Computed values

- MoN₄TiZr₂ (#119), -2% biaxial strain in the (001) plane: r2SCAN meta-GGA strain normal to the (001) plane 0.884 %